Simulation summary

Al2GeSi (Cm) by PET-MAD-S 1.6 (machine-learned potential) (remark: doubtful: the cell is unstable against strain in DFT) => shear modulus (Hill average) 33.20 GPa, Young's modulus (Hill average) 87.65 GPa, Poisson's ratio (Hill average) 0.320, longitudinal speed of sound in a polycrystal 5.806 km/s, transverse speed of sound in a polycrystal 2.988 km/s, elastic Debye temperature 385.4 K